Simulation summary

compound	system	theory	remark	distance from the Pd solute to the nearest N atom [Å]	distance from the Pd solute to the nearest Mo atom [Å]	distance from the Pd solute to the nearest Ti atom [Å]	Bader charge of the Pd solute [e]	Voronoi atomic volume of segregated Pd [Å^3]
palladium at the coincidence-lattice interface between the (110) face of Mo and the (001) face of TiN	preferred site, area per solute 0.84 nm², surface cell ratio 12:10, relative rotation 26.2°, residual TiN strain -1.9% / -4.1%	r2SCAN	an idealized interface, with no sites tried inside the TiN	2.17	2.64	2.78	-0.76	17.1